DFT results

1. Zn(Me-amd)(C2H5) adsorbed on Ir(111), Me-amd: N,N'-dimethylacetamidinate: rev-vdW-DF2 length of the Zn–N bond in the adsorbed state 2.06 angstrom